monolayer SnS in the SnS-type structure, at +2% strain along the zigzag axis with the other axis held, uniform polarization reversal at fixed lattice, s is the path length over all atoms by r2SCAN+rVV10 (remark: not checked against measurements) -> metal-atom polar displacement along the armchair axis (s = 0.15 Å) 0.34 Å, metal-atom polar displacement along the armchair axis (s = 0.31 Å) 0.24 Å, metal-atom polar displacement along the armchair axis (s = 0.49 Å) 0.11 Å, metal-atom polar displacement along the armchair axis (s = 0.62 Å) 0.04 Å, metal-atom polar displacement along the armchair axis (s = 0.79 Å) 0.00 Å